Computed values

Within DFT (PBE), ordered PtSi$_{0.25}$Ge$_{0.75}$ [Pm, No. 6] (at 6 GPa) is found to have a DOS within ~0.2 eV of E$_{F}$ of 0.248 states/eV per atom.